Calculated properties

[r2SCAN] ScSbO4 (I4_1md), Sn-on-Sb substitution (SnSb), 1 in 4: unit-cell parameter a = 6.714 Å, unit-cell edge length c = 6.406 Å, average distance from the dopant site to its 6 nearest neighbors = 2.070 Å, per-atom volume change ΔV/V0 = 1.165 %
[r2SCAN] SrTa2O6 (Pnma), Br substituting for O (site 2 of 4), 1 in 24: unit-cell parameter a = 11.24 Å, b = 7.837 Å, unit-cell edge length c = 5.601 Å, average distance from the dopant site to its 2 nearest neighbors = 2.514 Å, per-atom volume change ΔV/V0 = 3.973 %
[PBEsol] TiV2Se6, nanosheet: unit-cell parameter a = 3.333 Å, b = 17.33 Å, thickness between the outermost atoms = 3.184 Å
[r2SCAN] Ta3Nb5C4 (P3m1): unit-cell parameter a = 6.249 Å, unit-cell edge length c = 19.87 Å
[r2SCAN] AlB2N3 (P6_3mc): unit-cell parameter a = 2.747 Å, unit-cell edge length c = 13.59 Å
[r2SCAN] Fe4CoGe2 (R-3m), Au-on-Fe substitution (AuFe) (next to 3 Co, 7 Fe and 4 Ge), 1 in 16: unit-cell parameter a = 4.079 Å, unit-cell edge length c = 18.05 Å, average distance from the dopant site to its 14 nearest neighbors = 2.755 Å, per-atom volume change ΔV/V0 = 2.113 %
[r2SCAN] Ba2LaTaO6 (C2/m), P-on-O substitution (PO) (4-fold site), 1 in 24: unit-cell parameter a = 10.64 Å, b = 6.214 Å, unit-cell edge length c = 6.241 Å, mean nearest-neighbor distance dNN of the dopant site = 2.502 Å, per-atom volume change ΔV/V0 = 2.131 %
[r2SCAN] Ag2CdGeTe4 (I-42m), Sn substituting for Ge, 1 in 4: unit-cell parameter a = 6.389 Å, unit-cell edge length c = 12.81 Å, average distance from the dopant site to its 4 nearest neighbors = 2.781 Å, per-atom volume change ΔV/V0 = 1.298 %
[r2SCAN] Zr3GeSi (C2/m): unit-cell parameter a = 10.11 Å, b = 10.14 Å, unit-cell edge length c = 3.725 Å
[HSE06] zircon (ZrSiO4), Sb-on-Zr substitution (SbZr), 1 in 8: unit-cell parameter a = 6.625 Å, unit-cell edge length c = 5.982 Å, average distance from the dopant site to its 8 nearest neighbors = 2.235 Å, per-atom volume change ΔV/V0 = 0.498 %
[PBEsol] Mn2Fe5Co (P3m1): unit-cell parameter a = 2.436 Å, unit-cell edge length c = 15.46 Å, ρ_calc = 9.368 g/cm3, mean NN distance = 2.380 Å, minimum distance between any two atoms = 2.366 Å
[r2SCAN] HfZr2NbN4 (P2/m), C-on-N substitution (CN) (next to 2 Hf, 1 Nb and 3 Zr), 1 in 16: unit-cell parameter a = 5.544 Å, b = 3.209 Å, unit-cell edge length c = 5.562 Å, average distance from the dopant site to its 6 nearest neighbors = 2.239 Å, per-atom volume change ΔV/V0 = 0.498 %